SrPbCl6 (R-3) | r²SCAN | shear modulus (Hill average) 5.28 GPa | Young's modulus (Hill average) 13.35 GPa | elastic constant C11 8.22 GPa | elastic constant C12 3.56 GPa | elastic constant C13 10.88 GPa
C14 TaCo2 (P63/mmc), +4.5% uniaxial strain along [11-20] | SevenNet-l3i5 (machine-learned potential) | energy relative to the unstrained cell 15.66 meV/atom | uniaxial stress, positive in tension 8.727 GPa